DFT results

[rev-vdW-DF2//r²SCAN+rVV10] α-quartz SiO2(10-10) with 7.6 vicinal silanol groups per nm², reaction O-H* + WF6 → O-WF5* + HF (first ligand exchange), cell cross-section 1.31 nm² parallel to the surface (remark: not checked against measurements): E_ads of the unreacted molecule (negative = bound) = -0.24 eV, energy of the separated products relative to the separated reactants = 0.27 eV, reaction energy ΔE, separated reactants → adsorbed products (before desorption) = 0.36 eV, energy cost of desorbing the gaseous product from the surface = -0.09 eV
[RPBE//r²SCAN+rVV10] Ge(100)-(2×1) with H-Ge-Ge-H surface dimers, reaction Ge-H* + BCl3 → Ge-Cl* + BHCl2 (ligand's swap with surface hydrogen), cell cross-section 1.28 nm² parallel to the surface (remark: not checked against measurements): E_ads of the unreacted molecule (negative = bound) = 0.50 eV, energy of the separated products relative to the separated reactants = -0.06 eV, reaction energy ΔE, separated reactants → adsorbed products (before desorption) = 0.53 eV, energy cost of desorbing the gaseous product from the surface = -0.59 eV
[HSE06-D3(BJ)//r²SCAN+rVV10] H/Si(110) at a coverage of one H on every top-layer Si atom, etch step (*Si)(*SiH)2Si• + PF5(g) → (*Si)(*SiH)2SiF + PF4(g) (the dangling bond taking F from PF5), computational cell spanning 1.25 nm² in the surface plane (remark: not checked against measurements): adsorption energy ΔE_ads of the unreacted species (more negative = more strongly bound) = -0.14 eV, ΔE_rxn with reactants and products at infinite separation = -0.16 eV, energy of the adsorbed products relative to the separated reactants = -0.42 eV, energy required to desorb the volatile reaction product = 0.26 eV
[RPBE//r²SCAN+rVV10] β-Si3N4(0001) with 6.0 NH2 and 6.0 NH per nm², reaction N-H* + SiMe2Cl2 → N-SiMe2Cl* + HCl (first ligand exchange), 1.50 nm² cell (remark: not checked against measurements): binding energy of the reactant to the surface (negative if bound) = 0.18 eV